Computed values

crystal & space group & theory & N(E) within ~0.4 eV of E$_F$ [states/eV per atom] \\
\hline
Nb$_2$Ni & I4/mcm, #140 & mBEEF & 1.026 \\